DFT results

Compound & Space group & System & Functional & Remark & Result \\
\hline
ordered Cd0.25Zn0.75S & P-43m & point defect S_Cd & r²SCAN with HSE06 band edges & - & transition level above valence band (-1/-2) 2.00 eV; transition level below conduction band (-1/-2) 0.94 eV \\
Sr2BN2F & Pnma & point defect B_N, 4c site (0.32, 0.25, 0.73) & HSE06 & - & transition level above valence band (+2/+1) 0.63 eV; transition level below conduction band (+2/+1) 3.11 eV; transition level above valence band (+1/0) 0.77 eV; transition level below conduction band (+1/0) 2.97 eV; transition level above valence band (0/-1) 2.37 eV; transition level below conduction band (0/-1) 1.37 eV \\
α-quartz SiO2 & - & point defect H_O & r²SCAN with HSE06 band edges & - & transition level above valence band (+1/0) 4.98 eV; transition level below conduction band (+1/0) 2.80 eV; transition level above valence band (0/-1) 5.28 eV; transition level below conduction band (0/-1) 2.50 eV \\
corundum (Al2O3) & - & point defect C_Al & PBE0 & the host may rearrange around C_Al(-3) & transition level above valence band (-1/-3) 6.47 eV \\
columbite-type ZnV2O6 & - & point defect H_i & HSE06 & - & transition level above valence band (+1/0) 2.35 eV; transition level below conduction band (+1/0) 1.16 eV \\
Na5Hf2F13 & C2/m & point defect Sc_Hf & r²SCAN with HSE06 band edges & further charges may be stable & transition level above valence band (0/-1) 3.47 eV; transition level below conduction band (0/-1) 5.55 eV \\
ZnInAlO4 & Cmcm & In on Zn's site & r²SCAN with HSE06 band edges & - & transition level above valence band (+1/0) 3.30 eV; transition level below conduction band (+1/0) 0.03 eV \\
CaIn2O4 & Fd-3m & Mg on In's site & r²SCAN with HSE06 band edges & further charges may be stable & transition level above valence band (0/-1) 1.19 eV; transition level below conduction band (0/-1) 2.37 eV \\
In6MoO12 & R-3 & point defect Mn_In & HSE06 & further charges may be stable & transition level above valence band (+4/+3) 0.23 eV; transition level below conduction band (+4/+3) 3.44 eV; transition level above valence band (+3/+2) 0.50 eV; transition level below conduction band (+3/+2) 3.17 eV; transition level above valence band (+2/+1) 0.76 eV; transition level below conduction band (+2/+1) 2.91 eV \\
3R-MoSeS & R3m & point defect V_Se & r²SCAN+rVV10 with HSE06 band edges & - & transition level above valence band (0/-1) 0.76 eV; transition level below conduction band (0/-1) 0.61 eV; transition level above valence band (-1/-2) 1.23 eV; transition level below conduction band (-1/-2) 0.15 eV \\
Tb$_3$CuSnS$_7$ & P6$_3$, no. 173 & tin-on-terbium antisite & DD-RSH-CAM & further charges may be stable; 4f levels left out & transition level above valence band (+1/-1) 0.93 eV; transition level below conduction band (+1/-1) 2.03 eV \\
diamond-cubic Ge & Fd-3m & P on Ge's site next to P on Ge's site & HSE06 & - & transition level above valence band (+2/+1) 0.23 eV; transition level below conduction band (+2/+1) 0.52 eV; transition level above valence band (+1/0) 0.35 eV; transition level below conduction band (+1/0) 0.39 eV \\
TiSn2O4 & P42/mbc & point defect Sn_i & r²SCAN with HSE06 band edges & further charges may be stable & transition level above valence band (+4/+2) 0.79 eV; transition level below conduction band (+4/+2) 1.16 eV; transition level above valence band (+2/0) 1.48 eV; transition level below conduction band (+2/0) 0.47 eV \\
monoclinic HfO2 & - & nearest-neighbor Sr_Hf–Zr_Hf pair & PBE0 & the host may rearrange around Sr_Hf–Zr_Hf(+2); the host may rearrange around Sr_Hf–Zr_Hf(+1) & transition level above valence band (+2/+1) 0.66 eV \\
ZrSi2O6 & C2/c & point defect V_Si & r²SCAN with HSE06 band edges & further charges may be stable & transition level above valence band (+3/+2) 0.65 eV; transition level below conduction band (+3/+2) 6.13 eV; transition level above valence band (+2/+1) 1.51 eV; transition level below conduction band (+2/+1) 5.27 eV; transition level above valence band (+1/0) 2.50 eV; transition level below conduction band (+1/0) 4.28 eV \\
BaPbF6 & R-3 & Al on Pb's site & r²SCAN with HSE06 band edges & further charges may be stable & transition level above valence band (0/-1) 3.10 eV; transition level below conduction band (0/-1) 2.26 eV \\
Ta6O13(TeO3)2 & P63/m & point defect Sb_Te & HSE06 & - & transition level above valence band (+3/+1) 1.49 eV; transition level below conduction band (+3/+1) 2.84 eV; transition level above valence band (+1/-1) 2.13 eV; transition level below conduction band (+1/-1) 2.21 eV \\
NdEr3S6 & P21/m & point defect N_S, crystallographic site 2e, x/a = 0.39, y/b = 0.25, z/c = 0.56 & r²SCAN with HSE06 band edges & further charges may be stable; 4f levels left out & transition level above valence band (0/-1) 0.21 eV; transition level below conduction band (0/-1) 1.59 eV \\
zinc-blende Si0.5Ge0.5 & - & nearest-neighbor Sn_Ge–H_i pair, alloy in an ordered configuration & HSE06 & Sn_Ge–H_i(+1) can rearrange into a lower defect & transition level above valence band (+1/-1) 0.46 eV; transition level below conduction band (+1/-1) 0.64 eV \\
BaSbO(BO3) & Pnma & F on O's site, site 4c at 0.41 0.25 0.58 & HSE06 & - & transition level above valence band (+1/-1) 3.18 eV; transition level below conduction band (+1/-1) 1.66 eV \\
Ba2Ge & Pnma & point defect Na_Ba, 4c site (0.15, 0.25, 0.58) & r²SCAN with HSE06 band edges & - & transition level above valence band (0/-1) 0.01 eV; transition level below conduction band (0/-1) 0.31 eV \\
ordered Mg0.8Zn0.2Se & R3m & point defect Al_Mg, Wyck. 3a, frac. coords. 0 0 0.4 & HSE06 & - & transition level above valence band (+1/0) 2.99 eV; transition level below conduction band (+1/0) 0.05 eV \\
tetragonal scheelite BiVO4 & I41/a & V on Bi's site & HSE06 & - & transition level above valence band (+2/+1) 0.55 eV; transition level below conduction band (+2/+1) 2.74 eV; transition level above valence band (+1/0) 1.40 eV; transition level below conduction band (+1/0) 1.89 eV; transition level above valence band (0/-1) 2.50 eV; transition level below conduction band (0/-1) 0.79 eV \\
Ba2Sn3O8 & C2/m & point defect K_Ba & r²SCAN with HSE06 band edges & - & transition level above valence band (0/-1) 1.16 eV; transition level below conduction band (0/-1) 2.70 eV \\